{"compound": "AlB3PNAs2", "space_group": "#8", "method": "GFN1-xTB (tight binding)", "remark": "doubtful: the cell and its end members may not have kept one structure", "E_mix (ref. AlB3P2As2 and AlB3N2As2, both Cmm2) [meV atom⁻¹]": 84.60}